When a neutral Ba vacancy (V_Ba) in SnGa7Ba2 (P-4m2) (pure-element reservoirs, 30-atom supercell) is calculated with r2SCAN, the formation energy is 3.1 eV. When Fe substituting for Zr (8-fold site) in Mn5Si3-type Zr5Si3 (P63/mcm) (1 in 20) is calculated with r2SCAN, the energy of substitution is 1.6 eV. We ran SCAN on Al4MgCa (F-43m) and found that its electronic density of states near the Fermi level (within about 0.4 eV) is 0.511 states/eV per atom. When LiI (Fm-3m) is measured, the electron affinity is 1.4 eV. When the (110) LiI surface (Fm-3m) (8.4 Å thin film) is calculated with r2SCAN, the E_vac − E_CBM is 1.7 eV.